[r²SCAN] WFeSi2 (Pbam, no. 55): calculated density = 9.97 g cm⁻³, energy above the convex hull of competing phases = 108 meV/atom, crystal binding energy relative to isolated atoms = 5.67 eV atom⁻¹, DOS at EF = 0.33 per eV per atom
[GGA-PBEsol] TaW2Mn4B4 (I4/mmm, no. 139): calculated energy band gap = 0.00 eV
[r2SCAN+U] SrCo2GeO6 (Pnma): net spin moment = 0.00 μ_B/atom
[r²SCAN] K3Sr5Nb4V4O24 (C2, no. 5): formation enthalpy = -2.95 eV atom⁻¹
[r²SCAN] SrCoN (Cmcm): altermagnetic (AM) stabilisation energy ΔE = min(E_non-AM) − min(EAM) = -29.5 meV per magnetic atom
[r²SCAN] Mn2Si3O8 (P2221): formation enthalpy = -2.65 eV atom⁻¹
[r2SCAN+DMFT at 600 K with a fixed double counting, paramagnetic] MnB2 (R-3m), double counting: fixed, bands: r2scan, kelvin: 600: energy gap from paramagnetic DMFT = 0.0 eV, largest dynamically screened local magnetic moment along a single axis in the paramagnetic phase (DMFT) = 0.61 μB, largest equal-time local moment ⟨m_z²⟩^(1/2) from dynamical mean-field theory (DMFT) = 1.99 μB; vs lab value: MnB2 (P6/mmm): band gap 0 eV (a metal, no gap)
[a fit to the RPA's screening (on r2SCAN's bands)] aluminium phosphate (I-4, no. 82): range-separation parameter μ = 1.36 Å⁻¹
[r2SCAN+rVV10] Ca2CuSb (Fm-3m, no. 225): net spin moment = 0.00 μ_B/atom
[r2SCAN+rVV10] Sb2SiTe5 (P-1, no. 2): formation enthalpy = -0.11 eV atom⁻¹
[r2SCAN+rVV10] Yb8CoBi3N3 (P4/mmm, no. 123): rigidity modulus = 47.8 GPa, elastic modulus (E) = 117 GPa
[r2SCAN+rVV10] FeCrTe5 (Pnnm, no. 58): largest atom-resolved magnetic moment = 3.05 μB, μ0M = 0.00 T, ferromagnetic stabilization energy relative to the lowest competing magnetic order = -64 meV per magnetic atom